[PBEsol] Hf5Si3 [P63/mcm], Sn(Si) center, substitution level 1/18: substitution energy = 1.24 eV
[PBEsol] Y2ScAu2 [P4/mbm], (101) surface, 11.8 Å thick film: work function = 3.30 eV
[r²SCAN] Ba, (0001) film, about 14 Å thick, with Eu for the outermost Ba: work function = 2.57 eV
[vdW-DF2] Ba2LaFeO6 [Fm-3m], Sc(La) center, substitution level 1/4: net spin moment of the cell = 12 μB, largest spin moment on one atom = 2.381 μB